Computed values

Task: estimate the PBEsol result for the (100) SnNiAg₂ surface (#129) (8.4 Å thick film).
Answer: surface energy 1.10 J/m2

Q: What does PBE+D3 give for the (11-20) Hg₂SeTe surface (#160) (6.7 Å thick film)?
A: The ionization energy is 4.96 eV.

Task: estimate the HSE06@PBE result for a sheet of Hg6Si2O7.
Answer: ionization energy 6.70 eV

Task: estimate the HSE06 result for the (110) surface of half-Heusler YAuSn (F-43m) (11.7 Å film).
Answer: calculated band gap 0.00 eV

Q: What does PBEsol give for the (010) MnVB₂ surface (#38) (4.5 Å thick film) (remark: doubtful)?
A: The net moment is 0.38 μB/atom.

Q: What does PBE give for Si₃Ge₂Sn (#156)?
A: The elastic constant C44 is 40.85 GPa.

When SiO2 (amorphous) is measured, the mean surface energy is 0.27 J/m² (surface enthalpy).
Task: estimate the BKS (force field) result for the (110) facet of orthorhombic tridymite (SiO₂) (#20) (4.4 Å thick film).
Answer: surface energy 1.39 J/m2

Q: What does PBEsol give for a neutral Mo vacancy in A15 OsMo₃ (#223) (32-site supercell, μ_Mo at the Mo-rich limit)?
A: The defect formation energy is 2.60 eV.

Task: estimate the PBEsol result for a Bi atom occupying a Sb lattice site in half-Heusler CuMnSb (substituted fraction x = 1/8) (remark: not the ground state).
Answer: lattice constant a 5.996 Å, mean distance from the doped site to its 4 nearest neighbours 2.648 Å and change in volume per atom 1.168 %

Task: estimate the BLYP result for the (110) vacancy-ordered double perovskite PtCs₂Br₆ surface (#225) (15.0 Å thick film).
Answer: ionization energy 6.12 eV

Q: What does HSE06 give for the (11-20) MgGeN₂ surface (#156) (9.6 Å thick film)?
A: The ionization energy is 5.62 eV.

When bulk C (diamond, Fd-3m) is measured, the band gap is 5.5 eV (300 K).
Task: estimate the PBE result for the (110) surface of C (Fd-3m) (3.8 Å film, hydrogen-capped) (remark: doubtful).
Answer: calculated band gap 4.32 eV

Q: What does PBEsol give for a Pb atom occupying a Sn lattice site in SnRuSr₂O₆ (#87) (substituted fraction x = 1/4)?
A: The lattice constant a is 5.601 Å, the lattice constant c is 8.209 Å, the mean distance from the doped site to its 6 nearest neighbours is 2.212 Å and the change in volume per atom is 2.043 %.

Task: estimate the PBE+D3(BJ) result for a neutral S vacancy (next to 3 Sn) in Pt₃SnS₂Se₆ (#156) (36-atom host supercell) (remark: doubtful: it relaxed to a cell whose proportions differ from the given one's by over 8%).
Answer: density of states within about 0.4 eV of the Fermi level 0.184 states/eV per atom

Task: estimate the rVV10 result for a nanosheet of ReMoS₃Se (#6) (1-layer-thick film).
Answer: cleavage energy 0.50 J/m2

Q: What does PBE give for the (11-20) Ge₅Si₂C₃ surface (#160) (5.2 Å thick film)?
A: The work function is 4.60 eV.

Q: What does r2SCAN give for the (10-10) Sn₃SeTe₂ surface (#164) (3.8 Å thick film)?
A: The work function is 4.40 eV.

Task: estimate the PBE result for HfTi3Si4 (Pm).
Answer: lattice constant a 5.084 Å, lattice constant b 3.685 Å, lattice constant c 6.649 Å and β of the conventional cell 90.51 °

Task: estimate the r²SCAN+D3(BJ)-ATM result for a Cl atom occupying a S lattice site (next to 3 Zr) in MoZrS₄ (#187) (1-in-16 doping, with -1.6% equibiaxial strain parallel to (0001)).
Answer: density of states within about 0.4 eV of the Fermi level 0.247 states/eV per atom

Task: estimate the r2SCAN result for the (11-20) CdMgSSe surface (#156) (16.7 Å thick film).
Answer: ionization energy 6.47 eV

Task: estimate the PW91 result for a neutral In vacancy in InAg₄Y (#216) (24-atom host supercell) (remark: doubtful).
Answer: density of states within about 0.4 eV of the Fermi level 0.380 states/eV per atom

Task: estimate the PBEsol result for LaLiSb₂ (#129) (remark: doubtful).
Answer: density of states within about 0.2 eV of the Fermi level 0.239 states/eV per atom

Task: estimate the HSE06@PBE result for the (100) AlGa₂AsSb₂ surface (#44) (4.3 Å thick film).
Answer: electron affinity 3.89 eV

Task: estimate the PBE result for a neutral Ir antisite on the Ni site (next to 4 Ge and 2 Si) in IrNi₃Ge₂Si₂ (#107) (32-atom supercell, elemental reference states).
Answer: defect formation energy 0.12 eV

Task: estimate the PW91 result for a C atom occupying a N lattice site (site 4 of 6) in Al₅InN₆ (#156) (5.56% C-doped) (remark: doubtful: the moment doesn't fit the electron count, so bands are partly filled on this k-mesh).
Answer: net spin moment of the cell 0.736 μB and largest spin moment on one atom 0.127 μB

Task: estimate the PBEsol result for a (010) film of FeNiB (about 8 Å thick ({100} on the underlying tetragonal axes), with Co for the outermost Fe).
Answer: density of states within about 0.2 eV of the Fermi level 0.826 states/eV per atom, spin polarisation near the Fermi level -42.93 % and largest spin moment on one atom 1.889 μB

Task: estimate the PBE result for a film, in (10-10) orientation, of Co (~11 Å thick, outermost Co replaced by Ru).
Answer: mean distance to the nearest neighbour 2.477 Å, height between the outermost atoms 9.522 Å and distance from a replaced site to the nearest atom of the rest of the film 2.495 Å

Task: estimate the r2SCAN result for the (100) Pt2Mo-type Ni₂V surface (7.5 Å thick film).
Answer: density of states within about 0.2 eV of the Fermi level 0.975 states/eV per atom

Q: What does PBEsol give for a (010) film of CdAs (about 8 Å thick)?
A: The lattice constant a is 5.951 Å, the lattice constant b is 8.003 Å, the mean distance to the nearest neighbour is 2.551 Å and the height between the outermost atoms is 5.486 Å.

Task: estimate the LDA result for the (010) Al₂Sc₃N₅ surface (#71) (4.4 Å thick film).
Answer: electron affinity 3.18 eV

Task: estimate the r2SCAN result for the (11-20) Pb₂SeTe surface (#166) (4.4 Å thick film).
Answer: electron affinity 3.35 eV

Task: estimate the LDA result for Ca substituting for Na in NaCrSe2 (R-3m) (1 in 7).
Answer: substitution energy -1.11 eV